Computed values

AlFeGe [Pnma, orthorhombic] by r²SCAN → atomic volume 13 Å^3/atom
Co4PtAl5 [P4/mmm] by r²SCAN → atomic volume 12 Å^3/atom